Calculated properties

| Compound | Space group | System | Functional | Result |
|---|---|---|---|---|
| Sr2AgInO4 | P4/mmm | on the lattice of Ba2AgInO4 | HSE06@PBE | calculated lowest direct bandgap 2.812 eV |
| LiSnN | P6_3mc, no. 186 | - | DFT (LDA) | formation energy from the elements -0.49 eV per atom |